Formula & Symmetry & System & Method & Volume strain ε$_{V}$ [%] \\
\hline
La$_{2}$BiAs & P4/mmm & pressure: 0.5 GPa & r2SCAN & -0.847 \\